crystal  case  method  remark  energy of the separated products relative to the separated reactants [eV]  energy of reaction from the isolated reactants to the adsorbed products, without desorption [eV]  ΔE<sub>des</sub> of the gaseous product [eV]
HfO<sub>2</sub>(-111) (monoclinic, fluorinated surface, 18.3 F/nm²)  ligand transfer F* + AlH(CH3)2 → H* + AlF(CH3)2, which hands H to a top Hf atom (originally bonded to 5 F and 3 O), 1.31 nm² cell  rev-vdW-DF2//r2SCAN+rVV10  not checked against measurements; other bonds change too; the starting site has a lower form; the surface is metastable, as it has a lower form  -0.14  -2.20  2.06